PdAlSn (No. 99), at 4 GPa
functional: DFT-PBEsol
density of states N(E) averaged over approximately EF ± 0.2 eV: 0.389 states/eV per atom

MgMnRh2 (Fm-3m)
functional: r2SCAN-L
remark: not the ground state
density of states N(E) averaged over approximately EF ± 0.2 eV: 1.010 states/eV per atom
average Fermi velocity: 2.756 10⁵ m/s
spin polarisation of the electronic states near the Fermi level: 56.29 %
largest on-site spin moment: 3.649 Bohr magnetons

CdO (Fm-3m), on the lattice of CaO
functional: AM05
density of states N(E) averaged over approximately EF ± 0.2 eV: 0.287 states/eV per atom
average Fermi velocity: 2.179 10⁵ m/s

TaW2Ge (Ama2)
functional: DFT-PBEsol
density of states N(E) averaged over approximately EF ± 0.2 eV: 0.415 states/eV per atom

WNi7 (No. 225), under uniaxial strain of +1.6% in the [111] direction
functional: DFT (LDA)
density of states N(E) averaged over approximately EF ± 0.2 eV: 1.147 states/eV per atom

Nb5Ag (Cmmm)
functional: DFT (r2SCAN)
density of states N(E) averaged over approximately EF ± 0.2 eV: 0.910 states/eV per atom

LaIr2Al2 (No. 139)
functional: DFT (r2SCAN)
density of states N(E) averaged over approximately EF ± 0.2 eV: 0.490 states/eV per atom
Voigt–Reuss–Hill shear modulus: 58.58 GPa
polycrystalline Young's modulus (Hill): 151.0 GPa
elastic constant C11: 208.9 GPa
elastic constant C12: 99.30 GPa
elastic constant C13: 74.68 GPa

WFe2Zn (No. 123)
functional: WC
density of states N(E) averaged over approximately EF ± 0.2 eV: 0.948 states/eV per atom
average Fermi velocity: 3.055 10⁵ m/s
spin polarisation of the electronic states near the Fermi level: -45.25 %
largest on-site spin moment: 1.349 Bohr magnetons

NiSi2 (Fm-3m), +0.75% biaxial strain in the (001) plane
functional: rSCAN
density of states N(E) averaged over approximately EF ± 0.2 eV: 0.271 states/eV per atom
average Fermi velocity: 7.186 10⁵ m/s

AuAlTi2O6 (No. 123), at 9 GPa
functional: DFT-PBEsol
remark: doubtful: the average over energy may be far from the value at the Fermi level itself, and can even change the other way
density of states N(E) averaged over approximately EF ± 0.2 eV: 0.212 states/eV per atom

LaFePdSb2 (No. 129)
functional: DFT (LDA)
density of states N(E) averaged over approximately EF ± 0.2 eV: 0.830 states/eV per atom

AgIn2LaBi2 (No. 164), cell parameters taken from AgLi2LaBi2
functional: DFT-PBEsol
density of states N(E) averaged over approximately EF ± 0.2 eV: 0.577 states/eV per atom

Nb7Cr (No. 139)
functional: DFT (r2SCAN)
density of states N(E) averaged over approximately EF ± 0.2 eV: 1.295 states/eV per atom
elastic constant C11: 201.6 GPa
elastic constant C12: 201.6 GPa
elastic constant C13: 139.0 GPa
elastic constant C33: 255.4 GPa
elastic constant C44: 3.08 GPa

Sc3Pt2Ga (Immm), -0.5% biaxial strain in the (010) plane
functional: SCAN+rVV10
density of states N(E) averaged over approximately EF ± 0.2 eV: 0.517 states/eV per atom

PdCrSe4 (No. 10)
functional: vdW-DF-cx
density of states N(E) averaged over approximately EF ± 0.2 eV: 0.456 states/eV per atom
spin polarisation of the electronic states near the Fermi level: 40.43 %
largest on-site spin moment: 2.792 Bohr magnetons

HfZr2CoNi2Al3 (No. 38), +1% (001) biaxial strain
functional: r2SCAN+SOC
density of states N(E) averaged over approximately EF ± 0.2 eV: 0.631 states/eV per atom
E(ε) − E(0): 2.243 meV/atom
mean biaxial stress (tension positive): 2.291 GPa